Calculated properties

triclinic Li9Al4 in P-1, point defect Zn(Al) (site 2 of 2), on 1 of 8 sublattice sites / PBEsol (remark: doubtful: it includes the strain energy of another functional's geometry) / substitution energy E_sub: 0.3 eV